DFT results

Task: estimate the HSE06 hybrid DFT result for a Sb_C center in 4H-silicon carbide (4H polytype, hexagonal (h) C site, neutral, 1 unpaired electron) (remark: from a small supercell, whose images affect the defect strongly).
Answer: antimony–silicon distance for the 2 closest silicon neighbors 2.29 Å, k_stretch(Sb–Si) for the 2 nearest Si atoms 18.9 eV/Å², interatomic distance r(Sb–Si) to the 3rd closest Si atom 2.31 Å, Sb–Si stretching force constant for the 3rd nearest Si atom 17.3 eV/Å², 4th shortest Sb–Si interatomic distance 2.33 Å and bond-stretching force constant k between Sb and its 4th closest Si atom 15.6 eV/Å²